DFT results

(001) TlBa<sub>2</sub>O<sub>3</sub>Br surface (space group P4/nmm), against: water | DD-RSH-CAM, with the vacuum from r2SCAN | depth of the valence band maximum below the vacuum level from DD-RSH-CAM: 6.74 eV | electron affinity χ calculated with DD-RSH-CAM: 4.84 eV